DFT results

At the r2SCAN on HSE06 geometries level, an interstitial H atom in Si-I (charge 0, spin 1/2, about D3d symmetry, nucleus: Si with 4 Si at 2.34 to 2.36 Å, 3.55 Å from the atom with the most spin, mean of 6 alike) (remark: this charge is never the stable one; probably depends on the cell's size; rough, as it's sensitive to the k-mesh; the isotropic part lacks core polarization) shows an isotropic part of the ²⁹Si hyperfine tensor of -10.1 MHz and a ²⁹Si anisotropic hyperfine parameter b (with A∥ = a + 2b) of 0.64 MHz.